DFT results

BaGe₂P₂ (#105)
functional: r²SCAN
ΔHf: -0.6 eV/atom

(100) ordered CuGa₀.₅Al₁.₅ surface (#115), CuGaAl-terminated, with CuAl₂ beneath
functional: r²SCAN
work function Φ: 4.6 eV

gallium arsenide, vacancy–boron complex (VGa–BGa)
functional: r²SCAN
remark: B_Ga–v_Ga can rearrange into a lower defect
lowest energy found relative to the nearest-neighbour configuration for defects 5.67 Å apart in charge state -3: 0.00 eV

Ag₂ScInO₄ (#164)
functional: r2SCAN with HSE06 band edges
p-type limit of EF − EV: -0.42 eV
n-type pinning energy below the conduction band minimum: -0.29 eV

La₃CuSnSe₇ (#173), cobalt dopant on a tin site (CoSn)
functional: r2SCAN+rVV10 with HSE06 band edges
emission bandwidth at room temperature for electron capture by a center of charge -1: 0.29 eV

bismuth selenite (#14), nitrogen dopant on an oxygen site (NO), 4e site (0.49, 0.03, 0.3)
functional: r2SCAN with HSE06 band edges
E_ZPL (electron capture, initial charge 0): 3.24 eV
structural relaxation energy after a defect of charge 0 captures an electron: 1.16 eV
mean phonon energy Eph for capture of an electron by the 0 charge state: 46 meV
lower-bound estimate of the Huang–Rhys parameter S for electron trapping in charge state 0: 25.4
classical activation energy for non-radiative electron capture by a centre of charge 0: 0.93 eV
photoluminescence peak energy for radiative recombination of a conduction-band electron with the defect in charge state 0: 2.08 eV

alpha-terbium(III) sulfide, chlorine dopant on a sulfur site (ClS), 4c site (0.27, 0.25, 0.2), most favorable growth conditions for this defect
functional: r2SCAN with HSE06 band edges
remark: Its formation energy is below zero at every Fermi level, so either the crystal takes up this defect in bulk, or a competing phase that would limit it isn't listed
ΔEf(q = +1) with the Fermi energy at the VBM: -1.79 eV
ΔEf(q = 0) with the Fermi energy at the VBM: -0.49 eV

monoclinic zirconia (#14), yttrium–fluorine complex (YZr–FO)
functional: HSE
remark: shallow levels aren't counted
most positive stable charge state: 1 e
most negative stable charge state: -1 e